Computed values

Compound	Symmetry	Method	Interband imaginary permittivity ε″ at 3 eV	Interband imaginary permittivity ε″ at 5 eV
Ta2NbTe6	C2/m	r2SCAN+rVV10	8.6	11